Be2Ge2P3Sb (space group C2) by r2SCAN meta-GGA → heat of formation -0.20 eV atom⁻¹
westerveldite (FeAs), (001)-oriented surface, film thickness 5.9 Å by r2SCAN meta-GGA (remark: not the ground state; doubtful) → WF 5.05 eV
YPt2Si (100) (space group Pnma), film thickness 3.6 Å by HSE06 hybrid DFT (remark: doubtful) → density of electronic states g(E) within roughly 0.2 eV on either side of the Fermi level 0.509 states/eV per atom
Ga3BiSb2Se6Te3 (space group P31m) by r2SCAN+rVV10 → density of electronic states g(E) within roughly 0.4 eV on either side of the Fermi level 0.119 states/eV per atom
Sr2Pd4As3 (space group I-4m2) by PET-OMAD-S (machine-learned potential) → mean atomic volume 20.3 Å³/atom
Hf10In3Sb3 (space group P-62m), Ga replacing In (GaIn), substituted fraction x = 1/6 by HSE06 hybrid DFT → ΔE_sub -0.85 eV
Mo2SSe2Te (space group Cm) by DFT (PBEsol) → electron effective mass m* 0.59 m₀
OsRuP4 (space group P2/m), (110) surface, 12.6 Å film by BLYP (remark: doubtful: it includes the strain energy of another functional's geometry) → γ_surf 1.02 J m⁻²
spinel Ni2GeO4 by PBEsol+U → highest spin moment of any atom 1.686 Bohr magnetons [experiment: ordered moment = 2.2 μB (cubic, for Ni, 4.2 K)]
alpha-NiS, P replacing S (PS), doped with 16.7% phosphorus and biaxially strained by -1.5% in the (0001) plane by DFT (PBEsol) → lattice parameter a 3.355 Å, lattice parameter c 5.175 Å, avg. dopant–NN distance (6 neighbors) 2.244 Å, per-atom volume change ΔV/V_0 0.404 %
MgMo3S4 (space group P-1), Se substituting for S (site 3 of 4), 1 in 16 by evGW0@PBEsol → calculated widest gap in the density of states around E_F 1.605 eV, calculated gap between the highest occupied and lowest unoccupied levels 1.605 eV
ZrCuGa (110) (space group F-43m), film thickness 12.5 Å by r2SCAN meta-GGA → mean nearest-neighbor separation 2.529 Å, slab thickness d between the centres of the outermost atoms 10.52 Å, shortest nearest-neighbor distance 2.467 Å